We ran DD-PBE0 on HSE06 geometries on a Bi_Y center in cubic yttrium oxide [Ia-3] (charge -1, spin 1/2, on the Y site with 6 O at a mean 2.28 Å, about C3 symmetry, nucleus: Bi with 6 O at 2.37 to 2.61 Å, part of the defect and with the most spin) (remark: this charge is never the stable one; the isotropic part lacks core polarization) and found that its ²⁰⁹Bi isotropic hyperfine parameter a is -1588 MHz and its b for ²⁰⁹Bi (A∥ = a + 2b) is 618 MHz.